DFT results

1. Sr2Pd (I4/mcm), (101) surface, 10.1 Å film: r²SCAN+SOC work function φ 2.6 eV
2. stannite-type Cu2ZnGeS4, Fe_Cu defect, 1-in-10 replacement: PBEsol+SOC total magnetization of the cell 3.073 μ_B, highest spin magnetic moment among all atomic sites 2.670 μ_B, largest orbital moment magnitude on any atom 0.090 μ_B
3. Ti5In (P-62m), neutral In_Ti defect (next to 2 In and 10 Ti), 36-site supercell: DFT-LDA electronic density of states near the Fermi level (within about 0.4 eV) 1.208 states/eV per atom
4. Ti5Zn4Al (P4/mmm), (110) face, film thickness 4.0 Å: DFT (PBEsol) mean NN distance 2.652 Å, film thickness (nucleus to nucleus) 1.977 Å, shortest interatomic distance d_min 2.640 Å
5. Ba2PoMnO6 (Fm-3m): TM (remark: not the ground state) calculated widest band gap in the vicinity of the Fermi level 1.017 eV, calculated electronic gap between occupied and empty levels 1.017 eV
6. TiRh4ZnInGa (I-4m2): r2SCAN meta-GGA calculated density 10.18 g/cm^3, mean NN distance 2.628 Å, a-axis length 6.106 Å, lattice constant c 12.42 Å, average distance from Zn to its 8 nearest neighbors 2.626 Å, average distance from In to its 8 nearest neighbors 2.693 Å
7. Ruddlesden-Popper Sr3Mn2O7, neutral V_Mn defect, 48-site supercell: BEEF-vdW (remark: not the ground state) total magnetization of the cell 17 μ_B, highest spin magnetic moment among all atomic sites 2.599 μ_B
8. HfTaSSe3 (Pm), sheet, 2 layers: rev-vdW-DF2 calculated band gap E_g 0.0 eV
9. Zr2S3Te (C2/m), As_S defect (site 2 of 3), 1-in-18 replacement: r²SCAN+rVV10 substitution energy 2.4 eV
10. TaIr (P4/mmm), neutral Ta_Ir defect, 32-atom supercell, Ta-rich conditions: DFT (PBEsol) formation energy E_f 0.6 eV
11. LaIr2SnGe (P4/nmm), Al substituting for Ge, 1 in 8: r2SCAN meta-GGA substitution energy -0.2 eV
12. Ti2Co (I4/mmm), (100) face, film thickness 11.8 Å: r2SCAN meta-GGA magnetic moment 0.4 μB per atom